DFT results

Calculations on ordered Ga₀.₅Al₀.₅As₀.₅Sb₀.₅ (space group R3m) (applied [0001]–[1-100] shear of +6.75%) with PBEsol yield a lowest optical phonon at the zone centre (negative if imaginary) of 48.43 cm⁻¹.

With PBEsol, we obtain for a two-dimensional crystal of S3 Se3 Sn2 Zr1 (constrained to the TiSn₂S₃Se₃ lattice) (remark: doubtful) an electron affinity of 5.65 eV.